Within HLE17, CsBeP in P-6m2, #187 (remark: doubtful) is found to have an effective mass of electrons of 0.55 m_e.
KAlSiO4 in I-4, #82 was studied in PBEsol, where its calculated minimum direct band gap equals 4.709 eV.
Within HSE06, CaPdGa2Ge in I4mm, #107 (remark: without LO-TO splitting) is found to have a maximum zone-center phonon frequency (no LO-TO splitting) of 237 1/cm.
Li3PTeSe3 in Cm, #8 (+1.5% biaxial strain parallel to (100)) was studied in r2SCAN, where its total (electronic + ionic) dielectric constant equals 8.7.
Within PBEsol, SrNiAgZn2 in Cmcm, #63 is found to have a bulk modulus B_0 of 69 GPa.
Ti3Ta3C4N2 in P4mm, #99 was studied in PBEsol, where its formation enthalpy equals -1.09 eV atom⁻¹.
TiWRu2 in Cmcm, #63 was studied in PET-OMat-S (machine-learned potential), where its bulk modulus B_0 equals 245 GPa.
Ba2Hg3Ga in Pmm2, #25 was studied in PET-OMat-S (machine-learned potential) (remark: doubtful: it relaxed to a cell whose proportions differ from the given one's by over 8%), where its bulk modulus B_0 equals 22 GPa.
Al7N2P4As in R3m, #160 was studied in r2SCAN (remark: without LO-TO splitting), where its maximum zone-center phonon frequency (no LO-TO splitting) equals 737 1/cm.
Within rVV10, HfAuCl6 in P-1, #2 is found to have an atomic volume of 25.2 Å³/atom.
Mg2ScSn in P4/mmm, #123 (at 2 GPa) was studied in PET-OMAD-S (machine-learned potential) (remark: without LO-TO splitting), where its maximum zone-center phonon frequency (no LO-TO splitting) equals 277 1/cm.
Within PBEsol, cubic VFeSb (at 2.5 GPa) is found to have a wavenumber of the lowest-lying optical phonon at the Brillouin zone centre (negative if imaginary) of 229.5 1/cm.
BaPtN in P42/mmc was studied in MACE-MPA-0 (machine-learned potential), where its formation enthalpy equals -0.57 eV atom⁻¹.
Within vdW-DF-cx, Hf2S3Se in Pm is found to have a calculated minimum direct band gap of 0.880 eV.
magnesium scandium selenide in R-3m, #166 was studied in PET-OMAD-S+D3(BJ) (machine-learned potential) (remark: without LO-TO splitting), where its maximum zone-center phonon frequency (no LO-TO splitting) equals 363 1/cm.
PbZnTe2 in P-4m2, #115 was studied in r2SCAN, where its wavenumber of the lowest-lying optical phonon at the Brillouin zone centre (negative if imaginary) equals -28.37 1/cm.